Q: What does a photodiode's simulation (drift-diffusion, with HSE06's gap and carriers and r2SCAN+rVV10's spectrum) give for argutite (germanium oxide)?
A: The efficiency-bandwidth product is 0.00 GHz and the quantum efficiency under 980 nm illumination is 0.00 %.

Task: estimate the a photodiode's simulation (drift-diffusion, with HSE06's gap and AMSET on r2SCAN's bands) result for La2Si3O9 (space group P63/m).
Answer: efficiency-bandwidth product 0.00 GHz and quantum efficiency under 248 nm illumination 0.00 %